When the gas-phase reaction Si2H6 → SiH(SiH3) + H2 is calculated with r2SCAN-D4//PBE0-D3(BJ) (remark: the program warned about an electronic state), the reaction enthalpy at 298 K is 247.2 kJ mol⁻¹.